Simulation summary

According to HSE06, an O-vacancy defect with NH added, near the a-HfO2/a-In2O3 heterointerface (depth in a-HfO2 = 0.0 Å, relative to interface 1) (remark: one site in one model; a metastable level; the glass itself may hold the carrier; the passivant doesn't stay bonded at the defect; its depth differs with its charge; this method missed its lab check) has a thermodynamic charge-state transition energy (+2/+1) measured from the valence band top of amorphous In2O3 of 2.01 eV.